Q: What does LDA on r2SCAN+rVV10 geometries give for a freestanding ($\bar{1}$11)-oriented monoclinic HfO$_{2}$ (P21/c) thin film with a thickness of 5 cation layers (with 3 H2O taken up on each face per 44 Å² cell) (remark: not checked against measurements; sensitive to the arrangement of H)?
A: The absolute value of the vacuum-level discontinuity across the film is 0.00 eV.